the reaction CH2CHCHCH2O* → CH2CHCHCH2* + O* on Ru(0001)
functional: harmonic transition-state theory on optB88-vdW//rev-vdW-DF2
remark: the same calculation in rev-vdW-DF2 missed its lab check on barriers
log10 of the forward rate constant in s⁻¹ (200 °C): 7.1
log10 of the forward rate constant in s⁻¹ (300 °C): 8.2
log10 of the forward rate constant in s⁻¹ (400 °C): 9.0
log10 of the backward rate constant in s⁻¹ (300 °C, per site at unit coverages): -0.6